reactant complex for CH3C(O)OH + cyclo[OSiH2OSiH2OSiH2OSiH2] → CH3C(O)OSiH2OSiH2OSiH2OSiH2OH in the gas phase, singlet; second reactant: a molecular model of a siloxane ring of four Si; surface modeled: silica | ωB97X-D3(BJ) | entropy at 298 K and 1 bar relative to the separated reactants: -170.3 J/(mol K) | total Hirshfeld charge on the first reactant's atoms: 0.08 e
adsorbate-free Si(100) with p(2×2) dimer buckling, reaction SiCl4 → SiCl3* + Cl*, lateral cell area: 1.18 nm² | optB88-vdW//r²SCAN+rVV10 (remark: r2SCAN+rVV10 missed its lab check on barriers; a lower path may exist; the path was followed in a higher electronic state) | activation barrier (from the adsorbed state): 0.31 eV | transition-state energy (relative to the separated reactants): -0.23 eV
bare (110) face of molybdenum, inhibitor layer of butanal (bound by butanal → C4H7O* + ½ H2), lateral cell area 1.54 nm², 0.7 molecules per square nanometre | r²SCAN+rVV10 | work function: 4.33 eV
single gas-phase pair of neutral N and Ge atoms, energy: CM frame, scattering: classical, potential: repulsive part, state: lowest found | scalar-relativistic PBE0 (remark: not checked against measurements) | momentum-transfer cross section (at 100 eV): 2.31 Å² | momentum-transfer cross section (at 300 eV): 1.29 Å² | momentum-transfer cross section (at 1000 eV): 0.607 Å² | momentum-transfer cross section (at 3000 eV): 0.266 Å²
polar orthorhombic Hf0.5Zr0.5O2 containing Sn on 6.25% of cation sites and uncompensated V_O on 3.12% of O sites, zero stress, one Hf15Zr15Sn2O62 special quasirandom structure (SQS) | LDA (remark: not checked against measurements) | lattice constant a: 5.217 Å | lattice constant b: 4.981 Å | lattice constant c: 5.033 Å
(-111)-oriented β-ZrF4 surface, reaction Zr* + 4 F* + SiCl4(g) → Zr vacancy + ZrF3Cl(g) + SiFCl3(g) at a top Zr atom (originally bonded to 6 F), lateral cell area of 1.80 nm² | r²SCAN+rVV10 (remark: this method missed its lab check on which materials etch) | overall reaction energy per atom removed: 2.40 eV
GeCl4 + SiH2I2 → GeCl3I + SiH2ClI (gas-phase ligand exchange) | ωB97X-D3(BJ) | activation entropy at 298 K and 1 bar (from separated reactants, singlet path): -169.0 J/(mol K) | zero-point contribution to the activation enthalpy (from separated reactants, singlet path): 1.3 kJ/mol
Ta3Be2 (P4/mbm) | r²SCAN + Boltzmann transport (remark: this method missed its lab check; the phonons aren't converged; the mean free path is too short for Boltzmann transport to be reliable) | phonon-limited resistivity at 673 K (along a): 89.2 μΩ cm | phonon-limited resistivity at 673 K (along c): 49.9 μΩ cm | phonon-limited resistivity at 673 K (averaged over directions): 70.6 μΩ cm
gaseous GeCl2(py), name: dichloro(pyridine)germanium | binary-encounter-Bethe (BEB) theory on Hartree-Fock orbitals with an ωB97M-V threshold (remark: not checked against measurements) | peak total electron-impact ionization cross section: 21.3 Å² | electron energy at the peak of the ionization cross section: 70 eV
gas-phase dissociative ionization e⁻ + GeMe(CF3) → Ge(CF3)⁺ (rearranged) + CH3 + 2 e⁻ | PBE0-D3(BJ)//ωB97X-D3(BJ) (remark: not checked against measurements) | thermochemical threshold energy at 0 K: 10.17 eV
NH/Rh(211), simulation cell of 1.07 nm² in the surface plane | rev-vdW-DF2 | mean formation energy per adsorbate (13.1 per nm², against NH3(g) and H2(g)): 0.45 eV | mean formation energy per adsorbate (15.0 per nm², against NH3(g) and H2(g)): 0.55 eV | mean formation energy per adsorbate (16.9 per nm², against NH3(g) and H2(g)): 0.69 eV
hydroxylated monoclinic HfO2(-111) surface (2.3 terminal OH/nm², 2.3 bridging OH/nm²), surface Hf atom (bonded to 6 O, and to O of the adsorbate; 1.8 Å below the adsorbate-free surface's top heavy atom) beside the adsorbed product of the step (O)2Hf(C5H5)(NMe2)* + H2O → (O)2Hf(C5H5)(OH)* + HNMe2 (earlier: HfCp(NMe2)3 binds at O-H and loses NMe2 as HNMe2, then the grafted group loses NMe2 as HNMe2 to another O-H), coverage 0.76 × 10¹⁴ cm⁻² | r²SCAN ΔSCF on r²SCAN+rVV10 geometries (remark: its lab check passed, but had no case like this; its calibration, in a metal, may not carry over; the product may have lower forms; less sure for a transition metal in a compound) | core-level Hf 4f7/2 binding energy (from the vacuum level of the adsorbate-free surface, calibrated to one measured line): 21.42 eV
non-polar orthorhombic (Pbcn) HfO2 with Si on 12.5% of the cation sites, with the dopants filling adjacent cation planes in turn, normal to the polar phase's a axis, fully relaxed Hf28Si4O64 supercell | r²SCAN+rVV10 (remark: not checked against measurements) | shortest edge of the pseudocubic cell: 4.821 Å | middle edge of the pseudocubic cell: 5.151 Å | longest edge of the pseudocubic cell: 5.579 Å
monoclinic ZrO2 (P21/c) with compensating vacancies on 3.12% of the O sites and 6.25 cat.% Sr successively filling adjacent cation planes perpendicular to the b axis of the polar phase, fully relaxed Zr30Sr2O62 supercell | LDA | mean static permittivity (at fixed strain): 19.5 | lowest principal static permittivity (at fixed strain): 16.2 | middle principal static permittivity (at fixed strain): 20.6 | highest principal static permittivity (at fixed strain): 21.6
a vacancy of O at the 180° domain wall on (010) in polar orthorhombic (Pca21) Hf0.5Zr0.5O2, with the tetragonal pattern reversed and the polar layers in register, which is locally Pbca, cations ordered in planes that alternate along c, at +1% biaxial strain across the polar axis, charge 0, defect at (0.25, 0.75, 0.25) of the non-polar parent's cell, 3-fold O site, one defect per 53 Å² of wall | HSE06 on r²SCAN+rVV10 geometries (remark: not checked against measurements) | binding energy to the wall (positive if they attract): 0.008 eV | size of its energy difference between the two domains: 0.000 eV
single gas-phase pair of neutral Ne and Tl atoms, unrestricted formalism, lowest electronic state obtained | scalar-relativistic r²SCAN | expectation value of S² (0.6 Å apart): 0.75 | expectation value of S² (0.7 Å apart): 0.76 | expectation value of S² (0.8 Å apart): 0.76 | expectation value of S² (0.9 Å apart): 3.76 | expectation value of S² (1 Å apart): 3.76 | expectation value of S² (1.1 Å apart): 3.76